Q: What does PBEsol give for the (010) face of monoclinic H1 Mo1 V1 [Cm, #8] (d_slab = 7.9 Å)?
A: The theoretical band-gap energy is 0.00 eV.

Q: What does HSE06@PBE give for the (010) face of monoclinic La1 O4 Ta1 [P2/c, #13] (d_slab = 11.3 Å)?
A: The theoretical band-gap energy is 5.99 eV.